First-principles data

PBEsol at r2SCAN's lattice gives Al on Ga's site next to a vacancy of Ga in InGaZnO4 (space group P2/m) (Ga and Zn ordered in rows, charge -3, C1 symmetry) a mean separation of the defect's aluminum atom from 2 neighbouring oxygen atoms of 1.789 Å.